* HfNiZn11 (space group C2/m, No. 12): r²SCAN formation enthalpy -0.2 eV atom⁻¹